We ran Boltzmann equation in r2SCAN+rVV10, with Rb's mass set to 23 on orthorhombic Rb2SiP2 in Ibam (temperature: 300, mass of: Rb, mass: 23.0) and found that its mean lattice thermal conductivity at 300 K by the Boltzmann equation in r2SCAN, with one element's mass changed is 3.00 W/(m K), its lattice thermal conductivity in its best direction at 300 K by the Boltzmann equation in r2SCAN, with one element's mass changed is 5.83 W/(m K), its lattice thermal conductivity in its worst direction at 300 K by the Boltzmann equation in r2SCAN, with one element's mass changed is 1.37 W/(m K), its ratio of the best direction's lattice thermal conductivity to the worst's at 300 K by the Boltzmann equation in r2SCAN, with one element's mass changed is 4.24, its mean lattice thermal conductivity with one isotope of each element at 300 K by the Boltzmann equation in r2SCAN, with one element's mass changed is 3.02 W/(m K) and its mean width of the phonons, as a share of their frequency, at 300 K by the Boltzmann equation in r2SCAN, with one element's mass changed is 2.08 %.
We ran r2SCAN+rVV10 on anti-Th3P4-type Pr4Bi3 and found that its volume is 33 Å³/atom.
When tetragonal Li3MoO4 in I-42m is calculated with r2SCAN, the bulk modulus is 100 GPa.
We ran r2SCAN on tetragonal MgZn3Te4 in I-42m and found that its electronic permittivity by r2SCAN is 6.99.
We ran derived from AMSET without the carriers' screening of phonons (r2SCAN's bands fitted to HSE06's, with spin-orbit coupling), and from the phonons' Boltzmann equation (r2SCAN+rVV10) on hexagonal CaIn2P2 in P63/mmc and found that its peak figure of merit with electrons at 600 K for the lattice scaled from 300 K is 0.423.
We ran r2SCAN+rVV10 on trigonal K2SnAs2S6 in P-3 and found that its density is 3.23 g/cm³, its energy above competing phases is -30 meV/atom and its cohesive energy is 3.45 eV/atom. Experiment gives K2SnAs2S6 (phase not stated) a density of 3.18 g/cm³ (calculated from X-ray cell).
We ran r2SCAN, for the best-conducting or the mean polarisation on tetragonal Ti4O5 in I4/m (wavelength: 633, thickness: 10) and found that its energy of the lowest plasmon for the best-conducting or the mean polarisation is 3.60 eV.
We ran r2SCAN, from the optical spectrum on D019 Ti3In in P63/mmc and found that its plasma energy of the free electrons is 2.21 eV.
When Ag2BeSnS4 in I-42m is calculated with r2SCAN+rVV10, the density is 4.70 g/cm³, the energy above competing phases is 51 meV/atom and the cohesive energy is 3.76 eV/atom.
We ran r2SCAN+DMFT at 600 K with a fixed double counting on hexagonal ZrFe6Ge6 in P6/mmm and found that its daylight transmittance of a metal's 10 nm film by DMFT is 23 %, its paramagnet's gap in DMFT's optics is 0.0 eV, its weight of the conductivity under 0.5 eV by DMFT, as a share of the bands' is 73 %, its absorption coefficient at 5000 nm by DMFT is 27.9 per μm, its reflectance at 5000 nm by DMFT is 83 % and its solar absorptance of a flat surface by DMFT is 46.4 %.
When calcite-type CrBO3 is calculated with r2SCAN+U, the bulk modulus is 214 GPa.
When tetragonal Ag2GaBSe4 in I-4 is calculated with r2SCAN, the density is 5.78 g/cm³, the energy above competing phases is 29 meV/atom and the cohesive energy is 3.44 eV/atom.